First-principles data

AlGaAs₂(100) [zincblende (110)] deposited on rhombohedral BaTiO₃(112̄0)
functional: r2SCAN+rVV10
work of separation (WoS): 1.66 J m-2
shortest interatomic distance across the interface: 1.81 angstrom
interface dipole: 1.88 eV

BaTe₂(100) deposited on hexagonal MoTe₂(0001)
functional: r2SCAN+rVV10
work of separation (WoS): 0.31 J m-2
shortest interatomic distance across the interface: 3.19 angstrom
interface dipole: 0.13 eV

O as an interstitial at the interface of ZrSi2(010) on Si(001), 1.69×10¹⁴ per cm²
functional: HSE06
remark: the contact is strongly strained; an idealized interface; the same calculation in r2SCAN failed its lab check
dopant segregation energy (interface minus Si bulk): -0.17 eV
E(solute at interface) − E(solute in bulk ZrSi₂): -1.00 eV
relative solute energy in bulk ZrSi₂ (solute in bulk Si taken as zero): 0.83 eV

Co(0001)–rutile-structured GeO₂(101) interface
functional: r2SCAN+rVV10 with HSE06 band edges
electron Schottky barrier: 0.78 eV

a-Ga₂Zr₂O₇ on top of GaN
functional: r2SCAN with hybrid band edges
remark: a learned potential made the glass; this method failed a lab check: barrier for electrons
conduction-band offset ΔEc (Ga₂Zr₂O₇ minus GaN): 1.36 eV

LaRh(010) deposited on NaHF₂(011̄2)
functional: r2SCAN+rVV10
remark: this method failed a lab check: work of separation
work of separation (WoS): 0.40 J m-2

Pm-3n Mo3Ge(100) on Pm-3m AuZn(100)
functional: r2SCAN+rVV10
work of separation (WoS): 3.47 J m-2
shortest interatomic distance across the interface: 2.49 angstrom
contact potential difference Φ(Mo₃Ge) − Φ(AuZn): -0.33 eV

BaTi0.5Ge0.5O3/Ba0.5Sr0.5TiO3 on BaTi0.5Ge0.5O3(001)
functional: a dielectric-dependent hybrid + SOC
remark: this method failed a lab check: barrier for electrons
CBO (Ba₀.₅Sr₀.₅TiO₃ − BaTi₀.₅Ge₀.₅O₃): -0.874 eV

Ti(0001) on YF3(010) (β-YF3 structure)
functional: r2SCAN+rVV10
remark: this method failed a lab check: a work of adhesion's change between two substrates
interfacial cleavage energy: 0.94 J m-2
work of adhesion (limited to the metal's work of cohesion): 0.94 J m-2
contact angle θ: 127 degrees

YSb deposited on 6H-SiC(0001)
functional: r2SCAN with HSE06 band edges
remark: this method failed its lab check
electron Schottky barrier: 1.04 eV
hole Schottky barrier: 1.87 eV

In₀.₁₈₇₅Al₀.₈₁₂₅Sb/InP₀.₅Sb₀.₅ heterojunction (substrate: InAs₀.₄₃₇₅Sb₀.₅₆₂₅(001))
functional: HSE06 + SOC
CBO (InP₀.₅Sb₀.₅ − In₀.₁₈₇₅Al₀.₈₁₂₅Sb): -0.969 eV
VBO (In₀.₁₈₇₅Al₀.₈₁₂₅Sb − InP₀.₅Sb₀.₅): -0.003 eV
theoretical Eg(In₀.₁₈₇₅Al₀.₈₁₂₅Sb): 1.295 eV
theoretical Eg(InP₀.₅Sb₀.₅): 0.324 eV

amorphous Si0.8Ga0.2O1.9 on GaP
functional: r2SCAN with hybrid band edges
remark: a learned potential made the glass; this method failed its lab check
conduction-band offset ΔEc (Si₀.₈Ga₀.₂O₁.₉ minus GaP): 2.387 eV
valence-band offset ΔEv (barrier for holes from GaP into Si₀.₈Ga₀.₂O₁.₉): 3.596 eV